Ca3MoO6 (R-3) / r²SCAN / max. polar LO freq.: 731 cm^-1
Sr9Cu2Zn4O14 (C2/m) / r²SCAN / max. polar LO freq.: 676 cm^-1
BiZrTaO₆ (P-31c, no. 163) / r²SCAN / max. polar LO freq.: 685 cm^-1
AgAlGeSe₄ (I-4, no. 82) / r²SCAN and r²SCAN+rVV10 / max. polar LO freq.: 383 cm^-1
LaAsO₃ (P2₁/c, no. 14) / r²SCAN / max. polar LO freq.: 801 cm^-1
Ba₂Cu₂Te₂S (C2/m, no. 12) / r²SCAN and r²SCAN+rVV10 / max. polar LO freq.: 278 cm^-1
Sr4Mn3O8Cl2 (I4/mmm) / r²SCAN+U and HSE06 / max. polar LO freq.: 707 cm^-1
TeO3 (Pnma) / r²SCAN / max. polar LO freq.: 889 cm^-1